First-principles data

Si-site Mo at the (110) twin boundary in NiSi (MnP structure type), substituting for Si 3.3 Å from the boundary plane, one solute atom per 0.68 nm² | r2SCAN (remark: not checked against measurements) | segregation energy relative to a substitutional site in bulk NiSi (negative = favorable segregation): -0.48 eV